First-principles data

| crystal | symmetry | theory | volume per atom [Å³ per atom] |
|---|---|---|---|
| Sc3SiB4 | P-6m2, #187 | r2SCAN meta-GGA | 12 |
| CuF2·2H2O | Pna21 | r2SCAN meta-GGA | 8 |
| Co6Ir | R-3m | r2SCAN meta-GGA | 12 |
| Ti5Pb9O28 | P-1, #2 | r2SCAN+U+rVV10 | 12 |